First-principles data

Task: estimate the r²SCAN molecular dynamics result for a struck W lattice atom in tungsten disulfide (2H phase, PKA bonded to 6 S atoms, 150-atom cell at 0 K, r2SCAN+rVV10 lattice constants, PKA launched ~3° off [0001] and 48° from the vector to a bonded neighbour, aimed 0.2 Å wide of the S atom 4.7 Å in front) (remark: not checked against measurements).
Answer: energy stored in the relaxed damage (after a recoil of 17.2 eV) 8.29 eV

Q: What does r2SCAN give for a struck N lattice atom in boron nitride (F$\bar{4}$3m, No. 216) (primary knock-on atom with 4 bonds to B, initial kinetic energy 32.6 eV, directed along [0.75 0.4 1], 54° from head-on with a bonded neighbor, aimed 0.9 Å wide of the N atom 2.4 Å ahead, one 184-atom simulation at 0 K) (remark: not checked against measurements)?
A: The energy stored in the relaxed damage is 14.64 eV.

Q: What does RPBE on r²SCAN geometries give for a struck Hf lattice atom in hafnium oxide (m-phase baddeleyite, axes a < b < c, monoclinic angle 99°, bound to 7 O, 192-atom cell, 0 K, struck atom sent about 3° off [010], 38° away from pointing at a bonded neighbour, impact parameter 1.3 Å relative to the O atom 1.6 Å in front, one simulation at a recoil energy of 42.8 eV) (remark: not checked against measurements)?
A: The energy stored in the relaxed damage is 12.77 eV.

Task: estimate the PBEsol on r²SCAN geometries result for a struck N lattice atom in gallium nitride (P6$_3$mc, No. 186) (wurtzite-type, 192-atom supercell at 0 K, one trajectory with recoil energy 17.2 eV, recoil atom 4-fold coordinated by Ga, moving away from one bonding partner ~3° off their bond axis, 68° from head-on with a bonding partner, polar angle 107° from c, N atom 4.3 Å along the launch line and 1.4 Å off it) (remark: not checked against measurements).
Answer: energy stored in the relaxed damage 7.39 eV

Q: What does r2SCAN give for a recoiling As atom in AlAs (F-43m) (bonded to 4 Al, 144-atom cell at 0 K, kicked about 3° off [-1-1-1], 3° from pointing at a bonded neighbour, on a line that passes 0.1 Å from the Al atom 2.5 Å ahead, one trajectory after a recoil of 11.9 eV) (remark: not checked against measurements)?
A: The energy stored in the relaxed damage is 5.43 eV.

Q: What does RPBE on r²SCAN geometries give for a struck P lattice atom in gallium phosphide (F$\bar{4}$3m, No. 216) (primary knock-on atom with 4 bonds to Ga, given 39.1 eV of kinetic energy along [0.32 -0.48 1], 26° from head-on with a bonded neighbor, aimed 1.0 Å wide of the Ga atom 2.1 Å ahead, one 144-atom simulation at 0 K) (remark: not checked against measurements)?
A: The energy stored in the relaxed damage is 4.82 eV.

Q: What does r2SCAN give for a struck Te lattice atom in antimony telluride (tetradymite, 3 × Sb coordination, 140-atom box at 0 K, r2SCAN+rVV10 equilibrium lattice, recoil about 3° off [0001] and 53° off a bond, impact parameter 2.3 Å to the Te atom 3.8 Å downstream, one 11.9 eV trajectory) (remark: not checked against measurements)?
A: The energy stored in the relaxed damage is 1.10 eV.

Task: estimate the PBEsol on r²SCAN geometries result for a struck F lattice atom in aluminum fluoride (α-AlF$_3$, 2-fold coordinated by Al, 176-atom supercell at 0 K, recoil along [-0.58 -0.37 0.94 1], 82° from the nearest bond direction, impact parameter 0.9 Å to the F atom 2.8 Å ahead, single trajectory at 18.8 eV recoil energy) (remark: not checked against measurements).
Answer: energy stored in the relaxed damage 5.18 eV